compound	symmetry	case	method	remark	result	experiment
ordered In0.5Ga0.5S	P-6m2, #187	-1.5% [1-100] uniaxial strain	PET-OMAD-S+D3(BJ) (machine-learned potential)	-	volume per atom 22.2 A^3/atom	-
ordered VS0.5Se1.5	P-3m1, #164	-	GGA-PBE	-	net magnetic moment μ 0.29 μ_B/atom	-
Zr3GeSi2N8	Pm, #6	-	PET-OMAD-S (machine-learned potential)	-	formation energy -1.00 eV per atom	-
LiAu3	I4/mmm, #139	-	GGA-PBEsol	-	DOS within ~0.2 eV of E_F 0.225 states/eV per atom; average v_F 11.04 10⁵ m/s	-
AuAg	P-6m2	-	revPBE	-	calculated band gap 0.00 eV	-
Sc3BPb	Pm-3m	-	PET-OMat-S (machine-learned potential)	-	formation energy -0.52 eV per atom	-
ordered Sn0.25Ge0.75O2	C2, #5	-	SevenNet-0 (machine-learned potential)	-	formation energy -1.59 eV per atom	-
In3GaAl2P6	P3m1, #156	+3.38% [11-20]/[0001] shear strain	PET-OMat-S+D3(BJ) (machine-learned potential)	-	E(ε) − E(0) 2.764 meV atom⁻¹; shear stress component 1.123 GPa	-
cubic barium metatitanate	-	-	HSE	-	calculated band gap 3.18 eV	band gap 3.41 eV (thermal gap from high-temperature equilibrium conductivity (above 600 C), conductivity minimum vs PO2)
Sc3InO6	R3, #146	-	RPBE	-	formation energy -2.90 eV per atom	-
zirconium(IV) carbide	P63mc, #186	initial symmetry P63mc, configuration 2	GGA-PBE	doubtful: it includes the strain energy of another functional's geometry	formation energy -0.38 eV per atom	ZrC (Fm-3m): formation enthalpy -207.1 kJ/mol, or -1.073 eV/atom (298 K)
NiSnO2Cl2	-	sheet	HSEsol	-	calculated band gap 1.72 eV	-
ordered Na0.5K0.5TaO3	R3, #146	pressurized to 2 GPa	HSE06@PBE	-	calculated band gap 4.14 eV	-
YInAlN3	P21	-	optB86b-vdW	doubtful: it includes the strain energy of another functional's geometry	formation energy -1.09 eV per atom	-
ordered In0.75Ga0.25Sb	P-43m, #215	-	PET-OMat-S (machine-learned potential)	-	volume per atom 34.9 A^3/atom	-
ordered NiSi0.5Ge0.5	P4/mmm, #123	-	GGA-PBE	-	formation energy -0.14 eV per atom	-